Computed values

Q: What does DFT (LDA) give for TiVO4 (space group I-4m2)?
A: The net magnetic moment is 0.14 μB per atom.

Q: What does DFT-PBEsol give for a (11-20)-oriented surface of CuCrS2 (space group R3m, rhombohedral) (slab thickness = 5.2 Å)?
A: The net magnetic moment is 0.75 μB per atom.